Simulation summary

* (001)-oriented monoclinic HfO2 between (001)-oriented Ti3AlC electrodes, Hf atom (bonded to 5 O at 2.07 to 2.72 Å and 1 C at 2.20 Å; bonded to the added C; 2.7 Å into the monoclinic HfO2(001) from the electrode's outer plane) at C on O's site (1.5 Å outside the electrode's outer plane) in a stack: LAK ΔSCF on r²SCAN geometries (remark: atoms' shifts narrowly missed their lab check; one small model of the interface; atoms move off their sites; the stack's own moments are left out; a final state screened by an electron from the metal, up to 1 eV under the poorly screened one; the oxide's binding energies are probably too high) difference of the Hf 4f binding energy from that of gaseous HfF4 (the solid's counted from the Fermi level, and the gas's from the vacuum level) -9.00 eV